We ran r2SCAN+rVV10 on hexagonal Rh2Bi in P63/mmc and found that its volume per atom is 17 Å3/atom.
When boron on the silicon site in orthorhombic RaGeSi5N8 in Pmn21 is calculated with derived from HSE06, and from the study of a defect (r2SCAN, against HSE06's band edges), the energy distance of the dopant acceptor level from the valence or conduction band edge, whichever is closer is 1.71 eV.